Mg2Cd2HgSeTe4 (Cm, No. 8) by DFT-LDA (remark: doubtful: it includes the strain energy of another functional's geometry) -> energy of mixing from Cd4HgSeTe4 and Mg4HgSeTe4 in the Imm2 structure 1.949 meV/atom